amorphous SiO2 with 4.1 OH per nm²; r2SCAN+rVV10 (remark: one small patch, and a learned potential made the glass; the surface is metastable, as it has a lower form; a thin slab's edges, which may be those of its other face); valence band edge position vs. vacuum: -8.15 eV; CBM energy relative to vacuum: -1.94 eV